Simulation summary

According to r2SCAN+rVV10, the reaction Si-O + NH3 → Si-NH2 + H-O of one molecule with one Si-O bond in densified form of amorphous SiO2 (at one 1.65 Å bond picked for a low transition state, with the attacked Si bonded to 4 O, and the leaving O to 2 Si at an angle of 123° to the bond, at the transition state) (remark: the glass is a bond-switching model) has an imaginary frequency (rest of the glass fixed) of 208 1/cm, a Si–O distance (attacked atom to leaving atom) of 2.51 Å, an interatomic distance from the attacked Si center to the N of the reacting molecule of 1.80 Å, a N(molecule)–H(transferred) distance of 1.12 Å and a d(O_leaving–H_transferred) of 1.37 Å. According to r2SCAN+rVV10, the reaction Si-O + H2 → Si-H + H-O of one molecule with one Si-O bond in borosilicate glass with an atomic ratio B:Si = 4:15 (modeled as Si30B8O72) (at one 1.63 Å bond picked as typical, with the attacked Si bonded to 4 O, and the leaving O to 2 Si at an angle of 124° to the bond, at the transition state) (remark: the glass is a bond-switching model) has an imaginary frequency (rest of the glass fixed) of 879 1/cm, a Si–O distance (attacked atom to leaving atom) of 1.83 Å, a Si–H distance (attacked atom to the molecule's attacking atom) of 1.65 Å, a H···H distance (attacking atom of the molecule to transferred atom) of 1.25 Å and a d(O_leaving–H_transferred) of 1.09 Å. At the r2SCAN+rVV10 level, the reaction Ge-Se + HCl → Ge-Cl + H-Se of one molecule with one Ge-Se bond in GeSe (amorphous) (at one 2.43 Å bond picked as typical, with the attacked Ge bonded to 2 Se and 1 Ge, and the leaving Se to 2 Ge at an angle of 104° to the bond, at the transition state) (remark: a learned potential made the glass; the attacked bond doesn't fully break) shows an imaginary frequency (rest of the glass fixed) of 363 1/cm, a Ge–Se distance (attacked atom to leaving atom) of 2.52 Å, an interatomic distance from the attacked Ge center to the Cl of the reacting molecule of 3.12 Å, a Cl(molecule)–H(transferred) distance of 1.67 Å and a d(Se_leaving–H_transferred) of 1.68 Å.